r2SCAN+rVV10 run on Si(001)-(2×1):H at −3.0% in-plane strain, neutral Sn atom on Si's site, simulation box cross-sectional area: 2.22 nm2 finished: Hirshfeld charge of the Sn atom (in the sixth atomic layer) = 0.09 e, Hirshfeld charge of the Sn atom (in the ninth atomic layer) = 0.08 e